Calculated properties

Task: estimate the DFT-PBEsol result for NbNiCo4 (space group F-43m).
Answer: C44 99.05 GPa, largest atomic spin magnetic moment 0.997 μ_B, Poisson's ratio from the Hill-averaged bulk and shear moduli 0.313, polycrystalline P-wave velocity 6.158 km/s, polycrystalline shear wave velocity 3.212 km/s and Debye temperature (elastic) 474.4 K

Q: What does PET-OMat-S (machine-learned potential) give for trigonal NiCu₃Al₂ (space group P-3m1)?
A: The C44 is 51.00 GPa, the Poisson's ratio from the Hill-averaged bulk and shear moduli is 0.331, the polycrystalline P-wave velocity is 5.444 km/s, the polycrystalline shear wave velocity is 2.738 km/s and the Debye temperature (elastic) is 391.3 K.

Q: What does DFT-PBEsol give for Zr4AuSnC2 (space group P-6m2)?
A: The C44 is 52.39 GPa, the Poisson's ratio from the Hill-averaged bulk and shear moduli is 0.302, the polycrystalline P-wave velocity is 5.294 km/s, the polycrystalline shear wave velocity is 2.821 km/s and the Debye temperature (elastic) is 364.5 K.

Q: What does PET-OMat-S (machine-learned potential) give for ZrMoN (space group P4/nmm)?
A: The C44 is 103.6 GPa, the Poisson's ratio from the Hill-averaged bulk and shear moduli is 0.271, the polycrystalline P-wave velocity is 6.944 km/s, the polycrystalline shear wave velocity is 3.893 km/s and the Debye temperature (elastic) is 541.0 K.

Task: estimate the PET-OMat-S (machine-learned potential) result for tetragonal La₅Te (space group P4/mmm).
Answer: C44 22.87 GPa, Poisson's ratio from the Hill-averaged bulk and shear moduli 0.277, polycrystalline P-wave velocity 2.825 km/s, polycrystalline shear wave velocity 1.570 km/s and Debye temperature (elastic) 158.1 K

Q: What does PET-OMAD-S (machine-learned potential) give for Nb2Pt (space group P4/nmm)?
A: The C44 is 57.11 GPa, the Poisson's ratio from the Hill-averaged bulk and shear moduli is 0.364, the polycrystalline P-wave velocity is 4.553 km/s, the polycrystalline shear wave velocity is 2.105 km/s and the Debye temperature (elastic) is 275.4 K.

Task: estimate the PET-OMat-S (machine-learned potential) result for tetragonal Pt₅Li (space group P4/mmm).
Answer: C44 60.68 GPa, Poisson's ratio from the Hill-averaged bulk and shear moduli 0.319, polycrystalline P-wave velocity 3.206 km/s, polycrystalline shear wave velocity 1.654 km/s and Debye temperature (elastic) 223.2 K

Q: What does PET-OMat-S (machine-learned potential) give for rhombohedral YNiGa₂ (space group R-3m)?
A: The C44 is 53.19 GPa, the Poisson's ratio from the Hill-averaged bulk and shear moduli is 0.287, the polycrystalline P-wave velocity is 4.758 km/s, the polycrystalline shear wave velocity is 2.601 km/s and the Debye temperature (elastic) is 327.7 K.

Q: What does PET-MAD-S 1.6 (machine-learned potential) give for tetragonal KGaSe₂ (space group I-42d)?
A: The C44 is 15.01 GPa, the Poisson's ratio from the Hill-averaged bulk and shear moduli is 0.339, the polycrystalline P-wave velocity is 3.267 km/s, the polycrystalline shear wave velocity is 1.612 km/s and the Debye temperature (elastic) is 175.6 K.

Q: What does PET-MAD-S 1.6 (machine-learned potential) give for hexagonal NbCuZn (space group P-6m2)?
A: The C44 is 60.38 GPa, the Poisson's ratio from the Hill-averaged bulk and shear moduli is 0.318, the polycrystalline P-wave velocity is 5.055 km/s, the polycrystalline shear wave velocity is 2.612 km/s and the Debye temperature (elastic) is 357.6 K.

Task: estimate the MACE-MPA-0 (machine-learned potential) result for HfTiOS (space group R3m).
Answer: C44 71.83 GPa, Poisson's ratio from the Hill-averaged bulk and shear moduli 0.308, polycrystalline P-wave velocity 5.476 km/s, polycrystalline shear wave velocity 2.884 km/s and Debye temperature (elastic) 404.8 K

Q: What does PET-OMAD-S (machine-learned potential) give for CuGeAsTe (space group R3m)?
A: The C44 is 21.24 GPa, the Poisson's ratio from the Hill-averaged bulk and shear moduli is 0.375, the polycrystalline P-wave velocity is 3.789 km/s, the polycrystalline shear wave velocity is 1.694 km/s and the Debye temperature (elastic) is 196.3 K.

Q: What does DFT-PBEsol give for rhombohedral CsNa₂Au₃Bi₂ (space group R-3m) (remark: doubtful: it relaxed to a cell whose proportions differ from the given one's by over 8%)?
A: The C44 is 20.55 GPa, the Poisson's ratio from the Hill-averaged bulk and shear moduli is 0.264, the polycrystalline P-wave velocity is 2.043 km/s, the polycrystalline shear wave velocity is 1.157 km/s and the Debye temperature (elastic) is 125.5 K.

Task: estimate the PET-OMAD-S (machine-learned potential) result for trigonal Al₃PN₂ (space group P3m1).
Answer: C44 63.14 GPa, Poisson's ratio from the Hill-averaged bulk and shear moduli 0.285, empirical-model Hv 10.29 GPa, polycrystalline P-wave velocity 8.797 km/s, polycrystalline shear wave velocity 4.827 km/s and Debye temperature (elastic) 677.2 K

Q: What does PET-OMAD-S (machine-learned potential) give for tetragonal AlAs (space group P4₂/mnm)?
A: The C44 is 29.55 GPa, the Poisson's ratio from the Hill-averaged bulk and shear moduli is 0.375 and the empirical-model Hv is 2.550 GPa.
When AlAs (F-43m) is measured, the Poisson's ratio is 0.27. When AlAs (sphalerite, F-43m) is measured, the microindentation hardness is 5 GPa (50 g load).

Task: estimate the MACE-MPA-0 (machine-learned potential) result for rhombohedral Sn₂Cd₂SSe₃ (space group R3m).
Answer: C44 22.04 GPa, Poisson's ratio from the Hill-averaged bulk and shear moduli 0.347, polycrystalline P-wave velocity 3.554 km/s, polycrystalline shear wave velocity 1.720 km/s and Debye temperature (elastic) 196.9 K